DFT results

| crystal | case | theory | remark | γ_surf (mean of both faces, relative to the crystal and free HCl at 0 K) [J m⁻²] | E_rel w.r.t. monoclinic P21/c bulk and HCl(g) at 0 K [meV per cation] | polymorph energy of the bulk from which the slab was cut, measured from the monoclinic (P21/c) bulk [meV per cation] | reaction energy per HCl taken up by the bare film (negative if exothermic) [eV] |
|---|---|---|---|---|---|---|---|
| slab model of the orthorhombic Pca21 HfO2 (100) surface (free-standing, 6 cation layers) | polar axis along c, 2 HCl adsorbed on each surface per 25 Å² cell | one-shot HSE06 on r2SCAN+rVV10 orbitals and geometries | not checked against measurements | 0.09 | 95.0 | 71.9 | -1.138 |